SnS2, freestanding sheet, +4% uniaxial strain along a shortest lattice vector, other dimensions held
functional: MACE-MPA-0 (machine-learned potential)
remark: without LO-TO splitting
highest phonon wavenumber at q = 0 (without LO–TO splitting): 306 cm⁻¹